Computed values

At the RPBE ΔSCF on r2SCAN+rVV10 geometries level, a surface Ta atom (bonded to 10 Ta, and to O of the adsorbate; 0.1 Å above the adsorbate-free surface's top heavy atom; one of 4 alike) beside reacted O2 (split into 2 × O (on Ta)) on bare (110)-oriented tantalum surface (surface coverage 0.81 nm⁻²) (remark: other products may be lower) shows a Ta 4f7/2 binding energy (referenced to the Fermi level, calibrated to one measured line) of 22.27 eV and a Ta 4f7/2 binding energy shift relative to the substrate peak of 0.71 eV.
According to r2SCAN ΔSCF on r2SCAN+rVV10 geometries, a surface Ta atom (bonded to 3 N, and to Ru of the adsorbate; level with the adsorbate-free surface's top heavy atom; one of 3 alike) beside reacted RuO4 (split into Ru (on Ta) and 4 × O (on Ta)) on bare θ-TaN(0001), ending in Ta (surface coverage 1.12 nm⁻²) (remark: its lab check passed, but had no case like this; the surface is metastable, as it has a lower form; its calibration, in a metal, may not carry over; other products may be lower) has a Ta 4f7/2 binding energy (referenced to the Fermi level, calibrated to one measured line) of 22.87 eV.